Q: What does GGA-PBE give for a (10$\bar{1}$0)-oriented Cu$_2$InAlO$_4$ surface (P$\bar{3}$m1) (film 5.4 angstroms in thickness)?
A: The ionization potential (IP) is 5.00 eV.

Q: What does HSEsol give for a freestanding sheet of CdGeBrCl$_5$ (remark: doubtful)?
A: The ionization potential (IP) is 8.36 eV.